DFT results

r2SCAN run on BaCu2Ag (space group R-3m) finished: width of the hyperbolic frequency range = 0.00 eV, average imaginary part of the interband relative permittivity (800–2500 nm) = 32
r2SCAN run on Cs2PbV2O7 (space group R-3m) finished: average Cs Bader charge = 0.89 e, average Pb Bader charge = 1.53 e, average V Bader charge = 2.23 e, average O Bader charge = -1.11 e
r2SCAN run on Sc3TiC2S2 (space group P3m1) finished: formation energy = -1.48 eV per atom
r2SCAN run on Mg2AsN3 (space group Cmc2_1) finished: electron band mass = 0.30 m₀
r2SCAN run on La2PtGe (space group P21/m) finished: rigidity modulus = 27.0 GPa, tensile modulus = 72.0 GPa, ν = 0.33, density = 8.46 g/cm³, bulk modulus = 70.4 GPa, universal anisotropy = 0.42
r2SCAN run on Ba6RhAu2 (space group Pnnm) finished: ⟨V_Bader⟩(Ba) = 45.3 Å3, ⟨V_Bader⟩(Rh) = 44.3 Å3, ⟨V_Bader⟩(Au) = 52.6 Å3
r²SCAN+U run on NiF2 (space group Pbcn) finished: spacing between the uppermost valence band and the next one of like spin = 0.00 eV
r2SCAN run on Sc2PtAl8 (space group P4/mmm) finished: electron occupation of the 3d subshell per scandium atom = 2.2, mean energy of the filled scandium 3d states measured from the Fermi level = -2.23 eV, electron occupation of the 5d subshell per platinum atom = 9.0, mean energy of the filled platinum 5d states measured from the Fermi level = -5.29 eV, electron occupation of the 3p subshell per aluminum atom = 2.2, mean energy of the filled aluminum 3p states measured from the Fermi level = -3.87 eV
r2SCAN run on Sc3Fe7B2 (space group R-3m) finished: width of the hyperbolic frequency range = 0.00 eV, average imaginary part of the interband relative permittivity (800–2500 nm) = 43
r²SCAN+rVV10 run on SrLaAuTeSe2 (space group Cmcm) finished: electron occupation of the 5d subshell per lanthanum atom = 1.9, electron occupation of the 4f subshell per lanthanum atom = 0.2, mean energy of the filled lanthanum 4f states measured from the valence band edge = -1.47 eV, electron occupation of the 5d subshell per gold atom = 9.7, mean energy of the filled gold 5d states measured from the valence band edge = -4.08 eV, electron occupation of the 5s subshell per tellurium atom = 1.8
HSE06 run on Ba8Mn3N8 (space group C2/m) finished: theoretical bandgap = 0.00 eV
r2SCAN run on Sc2CoPt (space group P4/mmm) finished: wavelength of the dip in reflectivity = 540 nm, minimum reflectance of the dip = 39 %
r²SCAN+U run on Sc3VO6 (space group R-3) finished: formation energy = -3.59 eV per atom
r²SCAN+rVV10 run on Ba2InGaN (space group P21/m) finished: unscreened free-electron (Drude) plasma energy = 3.13 eV, lowest of the three principal unscreened plasma energies = 0.83 eV, lowest plasmon energy ħω_pl = 9.73 eV, solar absorptance α_s (opaque) = 60 %, visible light transmittance of a 10 nm film = 47 %, width of the hyperbolic frequency range = 0.84 eV
r2SCAN run on Y2AgSi3 (space group Fmmm) finished: Y 4d PDOS at E_F (states/eV/Y atom) = 0.50, Ag 4d PDOS at E_F (states/eV/Ag atom) = 0.045, Si 3p PDOS at E_F (states/eV/Si atom) = 0.088
r2SCAN run on Pt3AgB (space group C2/m) finished: reflectivity at 450 nm = 48 %, reflectivity at 550 nm = 57 %, reflectivity at 633 nm = 62 %, reflectivity at 650 nm = 62 %